formula; symmetry; method; theoretical Eg^dir [eV]
tetragonal ScBrF2; P4/mmm, #123; hybrid DFT (HSE06); 4.47
2H-LiNbSe2; -; hybrid DFT (HSE06); 1.69
Na2SrHgAs2; Pmc21; hybrid DFT (HSE06); 0.20
rhombohedral silver bismuth selenide; R-3m, #166; hybrid DFT (HSE06); 1.40